DFT results

According to HSE06 ΔSCF on r2SCAN+rVV10 geometries, a C atom (in C3H6O; bonded to 3 H and C; 0.3 Å above the adsorbate-free surface's top heavy atom) of reacted acetone (inserted into a surface Si-O bond) on dried amorphous SiO2, with strained, exposed Si and 1.4 free OH per nm² (coverage 0.69 per nm²) (remark: its lab check passed, but had no case like this; one small patch, and a learned potential made the glass; the surface is metastable, as it has a lower form; other products may be lower) has a binding energy E_b of the carbon 1s level with respect to the vacuum level of the surface without adsorbates (calibrated to one measured line) of 290.19 eV.